With HSE06@PBE, we obtain for a neutral F vacancy in matlockite-type BaFCl (P4/nmm) (24-atom cell) a calculated widest gap near the Fermi level of 5.049 eV, a calculated gap between filled and empty levels of 1.160 eV, a net spin moment of the cell of 1 μB and a largest spin moment on one atom of 0.028 μB.